Q: What does r2SCAN+rVV10//rev-vdW-DF2 give for the reaction Si2H6* → SiH3SiH2* + H* on Si-terminated PtSi(011) (axes b < a < c) precovered with 17.7 Pt per nm² (1.58 nm² cell) (remark: the same calculation in rev-vdW-DF2 missed its lab check on clean surfaces' barriers; no saddle, as the path falls straight to the products; a reactant or product has no intact minimum)?
A: The E_max of the proposed path vs. gas-phase reactant is -0.43 eV.